We ran transition-state theory on RPBE//r2SCAN+rVV10 on the reaction O-H* + SiI4 → O-SiI3* + HI (first ligand exchange) on OH-terminated amorphous SiO2 (4.1 OH nm⁻²) (cell area 1.45 nm²) (remark: r2SCAN+rVV10 missed its lab check on barriers; one patch of a glass that a learned potential made) and found that its log10 of the barrier-crossing rate in s⁻¹ per vacant site from the gas phase at 100 °C and 1 Torr is -20.8, its log10 of the barrier-crossing rate in s⁻¹ per vacant site from the gas phase at 200 °C and 1 Torr is -16.6, its log10 of the barrier-crossing rate in s⁻¹ per vacant site from the gas phase at 300 °C and 1 Torr is -13.8 and its log10 of the barrier-crossing rate in s⁻¹ per vacant site from the gas phase at 400 °C and 1 Torr is -11.9.
We ran transition-state theory on RPBE//r2SCAN+rVV10 on the reaction In(CH3)3(g) + H* → In(CH3)2* + CH4(g) (exchange with a surface group; the molecule's C atom bonds to the surface group's H atom, and the rest of the molecule stays on the surface) at a surface In atom on InN(0001) with adsorbed H (H-covered to 0.75 monolayer, 1.30 nm² periodic surface cell) (remark: not checked against measurements; a carrier lies partly on the slab's underside; other bonds change too) and found that its log10 r (r in s⁻¹ per free site), from the gas phase at 1 Torr and 400 °C is -8.4, its log10 r (r in s⁻¹ per free site), from the gas phase at 1 Torr and 550 °C is -6.9 and its log10 r (r in s⁻¹ per free site), from the gas phase at 1 Torr and 700 °C is -5.8.
When the etch step (*Ge)2(*GeH)GeCl + HF(g) → (*Ge)2GeClF + *GeH2 (HF breaking the Ge-Ge dimer bond) on Ge(100)-(2×1), with one H on each dimer atom (1.28 nm² cell) is calculated with transition-state theory on RPBE//r2SCAN+rVV10 (remark: r2SCAN+rVV10 missed its lab check on barriers), the log₁₀ of the barrier-crossing rate (s⁻¹ per free site) from the gas phase at 25 °C and 1 Torr is -21.3, the log₁₀ of the barrier-crossing rate (s⁻¹ per free site) from the gas phase at 250 °C and 1 Torr is -10.7 and the log₁₀ of the barrier-crossing rate (s⁻¹ per free site) from the gas phase at 600 °C and 1 Torr is -5.0.
When the etch step (*Si)2(*SiH)Si• + SF4(g) → (*Si)2(*SiH)SiF + SF3(g) (the dangling bond taking F from SF4) on Si(100)-(2×1), with one H on each dimer atom (1.18 nm² cell) is calculated with transition-state theory on HSE06-D3(BJ)//r2SCAN+rVV10 (remark: this method missed its lab check on barriers; semilocal DFT tends to lower or remove radicals' barriers), the log₁₀ of the barrier-crossing rate (s⁻¹ per free site) from the gas phase at 25 °C and 1 Torr is -0.8, the log₁₀ of the barrier-crossing rate (s⁻¹ per free site) from the gas phase at 250 °C and 1 Torr is 0.3, the log₁₀ of the barrier-crossing rate (s⁻¹ per free site) from the gas phase at 600 °C and 1 Torr is 1.1, the log₁₀ of the surface reaction rate constant k (s⁻¹) from the adsorbed state at 25 °C is 3.5, the log₁₀ of the surface reaction rate constant k (s⁻¹) from the adsorbed state at 250 °C is 7.7 and the log₁₀ of the surface reaction rate constant k (s⁻¹) from the adsorbed state at 600 °C is 9.9.
When the etch step (*N)3SiF + CH3F(g) → (*N)2SiF2 + *N(CH3) (CH3F breaking the Si-N back bond) on amorphous Si3N4 surface bearing 4.3 fluorine atoms and 4.3 NH groups per square nanometer (at the Si atom initially bonded to one F (1.58 Å) and three N (1.73, 1.77, 1.80 Å), 1.80 Å bond cleaved, 1.16 nm² surface cell) is calculated with transition-state theory on RPBE//r2SCAN+rVV10 (remark: r2SCAN+rVV10 missed its lab check on barriers; a lower path may exist; a structure isn't fully relaxed; its edge-sharing tetrahedra may be unusually reactive; one patch of a glass that a learned potential made; one site of one small amorphous model; the surface is metastable, as it has a lower form; this method's largest rise lies between other states), the log₁₀ of the barrier-crossing rate (s⁻¹ per free site) from the gas phase at 25 °C and 1 Torr is -38.1, the log₁₀ of the barrier-crossing rate (s⁻¹ per free site) from the gas phase at 250 °C and 1 Torr is -20.5 and the log₁₀ of the barrier-crossing rate (s⁻¹ per free site) from the gas phase at 600 °C and 1 Torr is -10.9.
We ran transition-state theory on r2SCAN+rVV10 on the reaction AsH3(g) → AsH2* + H* (dissociative adsorption; AsH2 goes to the Ga atom and H to the N atom) at two bonded surface atoms (bare Ga and bare N) on GaN(11-20) (clean surface) (cell area 1.14 nm²) (remark: this method missed its lab check on barriers; a higher saddle may lie on the way) and found that its log10 of the barrier-crossing rate in s⁻¹ per vacant site from the gas phase at 700 °C and 1 Torr is 1.6, its log10 of the barrier-crossing rate in s⁻¹ per vacant site from the gas phase at 900 °C and 1 Torr is 1.9, its log10 of the barrier-crossing rate in s⁻¹ per vacant site from the gas phase at 1100 °C and 1 Torr is 2.2, its log10 k for the surface reaction of the adsorbed reactant (k in s⁻¹, 700 °C) is 7.8, its log10 k for the surface reaction of the adsorbed reactant (k in s⁻¹, 900 °C) is 8.7 and its log10 k for the surface reaction of the adsorbed reactant (k in s⁻¹, 1100 °C) is 9.3.
When the etch step XeF2(g) → F (on 1 Zn) + XeF (on 1 S) (XeF2 breaking its Xe-F bond) on clean ZnS(110) in the B3 (zinc-blende) structure (1.22 nm² supercell) is calculated with transition-state theory on HSE06-D3(BJ)//r2SCAN+rVV10 (remark: not checked against measurements), the log10 r (r in s⁻¹ per free site) from the gas phase at 1 Torr, 25 °C is 1.3, the log10 r (r in s⁻¹ per free site) from the gas phase at 1 Torr, 250 °C is 1.6, the log10 r (r in s⁻¹ per free site) from the gas phase at 1 Torr, 600 °C is 2.0, the log10 k (k in s⁻¹) at 25 °C, starting from the adsorbed state is 1.8, the log10 k (k in s⁻¹) at 250 °C, starting from the adsorbed state is 6.4 and the log10 k (k in s⁻¹) at 600 °C, starting from the adsorbed state is 8.8.
When the etch step CH3Cl(g) → CH3 (on 1 As) + Cl (on 1 In) (CH3Cl breaking its C-Cl bond) on clean InAs(110) (cell area 1.57 nm²) is calculated with transition-state theory on HSE06-D3(BJ)//r2SCAN+rVV10 (remark: not checked against measurements), the log₁₀ of the barrier-crossing rate (s⁻¹ per free site) from the gas phase at 25 °C and 1 Torr is -0.1, the log₁₀ of the barrier-crossing rate (s⁻¹ per free site) from the gas phase at 250 °C and 1 Torr is 0.8, the log₁₀ of the barrier-crossing rate (s⁻¹ per free site) from the gas phase at 600 °C and 1 Torr is 1.6, the log₁₀ of the surface reaction rate constant k (s⁻¹) from the adsorbed state at 25 °C is 0.7, the log₁₀ of the surface reaction rate constant k (s⁻¹) from the adsorbed state at 250 °C is 5.4 and the log₁₀ of the surface reaction rate constant k (s⁻¹) from the adsorbed state at 600 °C is 8.0.